interstitial F in a-InGaZnO4 cooled at a rate of 3 K ps⁻¹, site mean
functional: r²SCAN
remark: a learned potential made the glass; not checked against measurements; a lower hop is often missed; one hop doesn't show how mobile it is
lowest energy barrier for one F jump between sites at charge state -1: 0.98 eV

F_i defect in amorphous In-Ga oxide, cation ratio In:Ga = 3:1, site mean
functional: DD-PBE0
remark: a learned potential made the glass; not checked against measurements; a lower hop is often missed; one hop doesn't show how mobile it is
lowest energy barrier for one F jump between sites at charge state -1: 0.94 eV

oxygen vacancy (V_O) in amorphous indium tin zinc oxide with In:Sn:Zn = 4:1:1, site mean
functional: HISS
remark: a learned potential made the glass; not checked against measurements; only 5 of 24 sites gave a value; in r2SCAN it would probably ionise first at most sites; a larger cell would probably lower r2SCAN's barrier at most sites
lowest one-hop vacancy diffusion barrier, q = 0: 2.14 eV

H_i defect in amorphous In-Sc oxide, cation ratio In:Sc = 5:1, site mean
functional: r²SCAN
remark: a learned potential made the glass; not checked against measurements; only 4 of 12 sites gave a value; in r2SCAN it would probably ionise first at most sites
min. single-hop energy barrier for hydroxyl formation from H bound to metal, charge state -1: 1.02 eV

substitutional Cl at the O site in a-InGaZnO with In:Ga:Zn = 5:1:3, site mean
functional: HSE06 (relaxed in HSE06)
remark: a learned potential made the glass; not checked against measurements; a lower hop is often missed; one hop doesn't show how mobile it is
lowest energy barrier for one Cl jump between sites at charge state +1: 1.27 eV

interstitial H in a non-crystalline In-Ga-Mg mixed oxide (In:Ga:Mg = 1:1:1 by moles of metal), site mean
functional: HSE06 (relaxed in HSE06)
remark: a learned potential made the glass; not checked against measurements
minimum activation energy for a single proton jump to another O, charge state +1: 0.72 eV

V_O+H complex in a-InSnO with In:Sn = 5:1, site mean
functional: DD-PBE0
remark: a learned potential made the glass; not checked against measurements; in r2SCAN it would probably ionise first at some sites
min. single-hop energy barrier for hydroxyl formation from H bound to metal, charge state +1: 1.19 eV

interstitial O2 in amorphous InGaZnO_x (In:Ga:Zn = 1:4:1), average over sites adjacent to voids
functional: r²SCAN
remark: a learned potential made the glass; not checked against measurements; it may sooner change its charge at most sites; a lower hop is often missed; one hop doesn't show how mobile it is
minimum activation energy for a single O2 diffusion jump in the 0 charge state: 2.14 eV

H_i defect in amorphous In-Nb oxide, cation ratio In:Nb = 5:1, site mean
functional: r²SCAN
remark: a learned potential made the glass; not checked against measurements; only 4 of 12 sites gave a value; in r2SCAN it would probably ionise first at some sites
min. single-hop energy barrier for hydroxyl formation from H bound to metal, charge state -1: 0.97 eV

missing oxygen atom in amorphous In-Al oxide with an In-to-Al atomic ratio of 2:1, site mean
functional: r²SCAN
remark: a learned potential made the glass; not checked against measurements
lowest one-hop vacancy diffusion barrier, q = +2: 0.57 eV

H_i defect in amorphous Ga-Sn oxide, cation ratio Ga:Sn = 1:1, site mean
functional: HSE06 (relaxed in HSE06)
remark: a learned potential made the glass; not checked against measurements
minimum activation energy for a single proton jump to another O, charge state +1: 0.67 eV

interstitial H in a non-crystalline Ga-Sn-Zn mixed oxide (Ga:Sn:Zn = 1:2:4 by moles of metal), site mean
functional: HSE
remark: a learned potential made the glass; not checked against measurements; a larger cell would probably lower r2SCAN's barrier at some sites
min. single-hop energy barrier for hydroxyl formation from H bound to metal, charge state -1: 0.90 eV

interstitial N2 molecule in a-InGaO with In:Ga = 1:2, average over sites adjacent to voids
functional: HSE06 (relaxed in HSE06)
remark: a learned potential made the glass; not checked against measurements; a lower hop is often missed; one hop doesn't show how mobile it is
minimum activation energy for a single N2 diffusion jump in the 0 charge state: 1.70 eV

Cl on O's site in amorphous In-Zn oxide (In:Zn = 1:2), mean over sites
functional: HSE06 (relaxed in HSE06)
remark: a learned potential made the glass; not checked against measurements; a lower hop is often missed; one hop doesn't show how mobile it is
lowest energy barrier for one Cl jump between sites at charge state +1: 1.93 eV

Cl on O's site in amorphous In-Ga-Zn oxide (In:Ga:Zn = 1:3:6), mean over sites
functional: DD-PBE0
remark: a learned potential made the glass; not checked against measurements; a lower hop is often missed; one hop doesn't show how mobile it is; the sites that gave a value needn't be typical
lowest energy barrier for one Cl jump between sites at charge state +1: 1.25 eV

F_i defect in amorphous Ga-Zn oxide, cation ratio Ga:Zn = 5:1, site mean
functional: DD-PBE0
remark: a learned potential made the glass; not checked against measurements; a lower hop is often missed; one hop doesn't show how mobile it is
lowest energy barrier for one F jump between sites at charge state -1: 0.84 eV

F_i defect in amorphous In-Zn oxide, cation ratio In:Zn = 2:1, mean over 4 sites with 2 In around the defect's anion
functional: HSE
remark: a learned potential made the glass; not checked against measurements; a lower hop is often missed; one hop doesn't show how mobile it is
lowest energy barrier for one F jump between sites at charge state -1: 0.94 eV

interstitial N2 in amorphous InGaZnO_x (In:Ga:Zn = 2:3:1), average over sites adjacent to voids
functional: r²SCAN
remark: a learned potential made the glass; not checked against measurements; a lower hop is often missed; one hop doesn't show how mobile it is
minimum activation energy for a single N2 diffusion jump in the 0 charge state: 2.06 eV